Calculated properties

rev-vdW-DF2 run on tetragonal ordered In0.5Al0.5Bi (I-42d, No. 122), (1 1 0) surface plane, 7.0 Å film (remark: doubtful: it includes the strain energy of another functional's geometry) finished: surface energy = 0.44 J/m²
DFT-HSE06 run on trigonal La2Y2Lu2O9 (P-3m1, No. 164), Sc substitutional on Y (ScY), 1 in 6 finished: calculated widest gap near the Fermi level = 5.299 eV, calculated gap between filled and empty levels = 5.299 eV
DFT-HSE06 run on trigonal ordered In0.25Al0.75P0.5As0.5 (P3m1, No. 156), neutral P-on-Al antisite defect (PAl) (next to 4 P), 32-atom cell finished: calculated widest gap near the Fermi level = 0.376 eV, calculated gap between filled and empty levels = 0.376 eV
r2SCAN+rVV10 run on trigonal Ge2BiInTe5 (P3m1, No. 156), Zn substitutional on In (ZnIn), 1 in 4 finished: density of states within about 0.4 eV of the Fermi level = 0.189 states/eV per atom